Simulation summary

Ni in place of Ru at the Σ = 9 (221) symmetric tilt grain boundary (tilt axis [1-10]) in CsCl-type RuAl, segregation site: most compressed Ru, boundary area per solute atom = 0.80 nm² / r²SCAN (remark: not checked against measurements) / solute binding energy relative to a substitutional site in bulk RuAl, negative if bound 0.01 eV